Computed values

Calculations on trigonal BeZn2S2Se (P3m1, #156) with PET-OMAD-S (machine-learned potential) yield a C44 of 31.26 GPa, a polycrystalline Poisson's ratio ν (Hill average) of 0.295, a vL (polycrystal) of 5.397 km/s, an isotropic aggregate VS of 2.912 km/s and a θD from the mean sound velocity of 365.6 K.